r2SCAN+rVV10 gives K5YZr3Se8 (No. 156) a density of 4.17 g/cm³, an energy above competing phases of 83 meV/atom, a cohesive energy of 4.43 eV/atom and a states at Fermi level of 0.46 per eV per atom.
r²SCAN predicts that La3BiO3 (P42/mnm) has a calculated least direct gap of 0.72 eV.
r²SCAN predicts that Cu18Co4Te15 (No. 99) has a calculated band gap of 0.00 eV.
HSE gives Be2GaSi2N5 (No. 4) a calculated band gap of 5.93 eV.
r2SCAN+rVV10 predicts that Be3AlPON4 (P21) has a bulk modulus of 225 GPa.
r²SCAN gives CsBa2LaGe4 (Pmmn) (remark: the magnetic order is undecided) a net magnetic moment of 0.10 μB/atom.
r²SCAN predicts that the Y5Pt2In4(010) surface (No. 55) has a surface energy of 1.21 J/m2.
r2SCAN+rVV10 predicts that KNaGa2Ti4O12 (No. 2) has a net magnetic moment of 0.00 μB/atom.